According to LAK on r2SCAN geometries, a Ga atom (neighbours O at 1.83, 1.84 and 1.84 Å; H at 1.60 Å; nearest metal Zn at 2.94 Å; 1.6 Å from the defect) at an O vacancy holding one H (charge -1; as H on metal; the missing O was bonded to 1 Ga and 3 Zn; nearest metals Ga at 1.7 Å, Zn at 1.8 Å, Zn at 2.1 Å, Ga at 3.7 Å and In at 3.7 Å) in a-InGaZnO4 at a low density of 4.75 g/cm³ (remark: such values missed their lab check; a learned potential made the glass; it may ionize in a larger cell; metals trap two of the electrons, and in HSE06 such forms are almost never as stable as charge +1) has a ⁷¹Ga C_Q of 15.4 MHz and an asymmetry parameter η of the electric field gradient tensor of 0.59.